Computed values

With transition-state theory on optB88-vdW//r2SCAN+rVV10 (no better than guessing on published processes), we obtain for the initial uptake of tetrakis(dimethylamido)hafnium after the inhibitor pyridine (100 Pa; a full layer wherever it stays) on bare TiN(100) versus amorphous HfO2 with 6.7 OH per nm² (precursor at 10 Pa) (remark: r2SCAN+rVV10 missed its lab check on sticking probabilities; first steps on ideal surfaces, not a film's selectivity; one patch of a glass that a learned potential made; this approach missed its lab check on selectivity; uptake on TiN(100) may be too low) a log10(rate on TiN(100) / rate on HfO₂) at 150 °C of -72.1, a log10(rate on TiN(100) / rate on HfO₂) at 250 °C of -60.5 and a log10(rate on TiN(100) / rate on HfO₂) at 350 °C of -52.6.